Simulation summary

hydroxylated monoclinic HfO2(001), with 7.6 bridging OH per nm², recoil ejection of Hf from the surface, kick along the outward normal to the Hf atom, which has 6 Hf-O bonds to the surface and lies 1.70 Å below the highest atom, 1.06 nm² cell at 0 K by DFT (r2SCAN) => mean length of its Hf-O bonds to the surface before the kick 2.09 Å, Bader partial charge on the recoil hafnium atom before it is kicked 2.59 e, mean Bader charge on the bonded O neighbors before the kick -1.31 e